DFT results

crystal	case	method	remark	result
amorphous HfO2 with 6.7 OH per 100 Å² of surface	reaction O-H* + HfCp(OMe)3 → O-Hf(OMe)3* + CpH (HfCp(OMe)3 = (cyclopentadienyl)trimethoxohafnium) at a full inhibitor layer of acetic acid (bound by AcOH + OH* → C2H3O2* + H2O; 6.7 per nm²), less one molecule per cell,, supercell area 1.19 nm², p_gas = 10 Pa	transition-state theory on optB88-vdW//r2SCAN+rVV10	not checked against measurements; a surface atom is drawn up, over an unknown barrier; an unconfirmed saddle; one patch of a glass that a learned potential made; with estimated vibrations	log10 of the rate constant from the adsorbed state in s⁻¹ at 250 °C -5.6
clean TiN (100) facet	reaction Y(MeCp)3 → C18H20Y* + H* (by C-H scission, on the surface's metal atoms; Y(MeCp)3 = tris(methylcyclopentadienyl)yttrium) at a full inhibitor layer of aniline (bound by aniline → C6H6N* + ½ H2; 4.5 per nm²), less one molecule per cell,, supercell area 1.78 nm², p_gas = 10 Pa	transition-state theory on optB88-vdW//r2SCAN+rVV10	not checked against measurements; a higher saddle may lie on the way; assumes that the H is carried off; no saddle was found; other bonds change too; the products lie above the transition state; with estimated vibrations	log10 of the site-normalised net rate (s⁻¹) at 150 °C, parallel reactions not considered -8.9; log10 of the site-normalised net rate (s⁻¹) at 250 °C, parallel reactions not considered -7.4; log10 of the site-normalised net rate (s⁻¹) at 350 °C, parallel reactions not considered -6.4